DFT results

| compound | system | method | remark | result |
|---|---|---|---|---|
| amorphous Ga-Zn-O with Ga:Zn = 1:5 | O atom (of a hydroxyl; neighbours Zn at 2.01 Å (which has 4 O), Zn at 2.03 Å (3 O), Zn at 2.06 Å (4 O); H at 0.980 Å; 0.98 Å from the defect) at interstitial H (charge -1; as a hydroxyl; nearest metals Zn at 2.4 Å, Zn at 2.5 Å, Zn at 2.5 Å, Zn at 2.6 Å and Ga at 2.8 Å) | r2SCAN ΔSCF | a learned potential made the glass; metals trap two of the electrons, and in HSE06 such forms are almost never as stable as charge +1; includes a lasting rearrangement of the glass; without the cell's charged background, about 0.2 eV higher per unit of positive charge | core-level O 1s binding-energy shift (relative to its element's mean in the defect-free film) 1.41 eV |
| bare Co(0001) | surface Co atom (bonded to 9 Co, and to Zn of the adsorbate; level with the adsorbate-free surface's top heavy atom; one of 3 alike) beside reacted ZnMe2 (split into CH3Zn (on Co) and CH3 (on Co)), coverage 1.19 per nm² | r2SCAN on r2SCAN+rVV10 geometries | other products may be lower | Bader charge of Co (ground state) -0.09 e; Bader charge of Co (with the core hole, counting its charge) -0.17 e; local spin moment of Co (ground state) 1.79 μB; local spin moment of Co (with the core hole) 0.47 μB |